Ag-In compound AgIn₅ (Cmmm) by PBEsol => near-Fermi-level density of states (DOS, window half-width ≈ 0.2 eV) 0.420 states/eV per atom